DFT results

1. Ir2TaV in I4/mmm: r2SCAN meta-GGA density of states within about 0.4 eV of the Fermi level 0.925 states/eV per atom
2. CGe4La4NSc4 in Cmmm: SG4 density of states within about 0.4 eV of the Fermi level 0.502 states/eV per atom
3. TaMo3O8 in R-3, on the lattice of TaRu3O8: HSE06 hybrid DFT density of states within about 0.4 eV of the Fermi level 0.145 states/eV per atom, spin polarisation near the Fermi level 99.97 %
4. Ag2Bi2CuFeO8 in P-4: AM05 density of states within about 0.4 eV of the Fermi level 0.393 states/eV per atom, spin polarisation near the Fermi level 18.97 %, largest spin moment on one atom 2.615 μB
5. Cu3O4Sn in Fmm2: BEEF-vdW density of states within about 0.4 eV of the Fermi level 0.756 states/eV per atom, spin polarisation near the Fermi level -31.91 %, largest spin moment on one atom 0.233 μB
6. Sr4TiCoO8 in Cmmm, at 8 GPa: r2SCAN meta-GGA (remark: doubtful: the run may have ended in a false, metastable or unconverged electronic or spin state) density of states within about 0.4 eV of the Fermi level 0.289 states/eV per atom, spin polarisation near the Fermi level -80.61 %, largest spin moment on one atom 0.738 μB
7. AgTi in R-3m: HSE12s density of states within about 0.4 eV of the Fermi level 1.034 states/eV per atom
8. AsGa5Sb2Te3 in Pmm2, same cell size and shape as Ga5Sb2AsSe3: DFT (PBEsol) density of states within about 0.4 eV of the Fermi level 0.073 states/eV per atom
9. Cu2SnTe3 in P21/m, on the lattice of Cu2TiTe3: DFT-LDA density of states within about 0.4 eV of the Fermi level 0.507 states/eV per atom
10. C6H8N8Se8 in C2/m, at 3 GPa: DFT-LDA density of states within about 0.4 eV of the Fermi level 0.139 states/eV per atom
11. Fe2Pd9Zr in P4/mmm: PBEsol+SOC density of states within about 0.4 eV of the Fermi level 0.867 states/eV per atom, largest spin moment on one atom 3.299 μB, largest orbital moment on one atom, in size 0.076 μB
12. CdCo6Cu2Si3 in Cmmm: DFT (PBEsol) density of states within about 0.4 eV of the Fermi level 0.800 states/eV per atom
13. Pt2Ni2AgRu3 in Pmm2: DFT (PBEsol) (remark: doubtful: it relaxed to a cell whose proportions differ from the given one's by over 8%) density of states within about 0.4 eV of the Fermi level 1.226 states/eV per atom, energy relative to the I4mm order -69.73 meV/atom
14. Al2Ba3GeSi in C2/m: DFT (PBEsol) density of states within about 0.4 eV of the Fermi level 0.526 states/eV per atom, energy relative to the Imm2 order -0.269 meV/atom
15. AgBi2F8 in C2/m: MS-B86bl density of states within about 0.4 eV of the Fermi level 0.259 states/eV per atom
16. Ag6BiSbS4Se4 in P1: DFT-LDA density of states within about 0.4 eV of the Fermi level 0.369 states/eV per atom